Simulation summary

DFT-PBEsol predicts that MgHf5Ni6 (Immm) has a formation energy of -0.4 eV per atom.

When NaHS (R-3m) is measured, the formation enthalpy is -56.5 kcal/mol (298 K). DFT-r2SCAN predicts that NaHS (R3m) has a formation energy of -0.8 eV per atom.